Simulation summary

r²SCAN predicts that the (10$\bar{1}$7) surface plane of rhombohedral CaGe(BO$_{3}$)$_{2}$ (R$\bar{3}$) has a surface energy γ of 0.99 J m-2.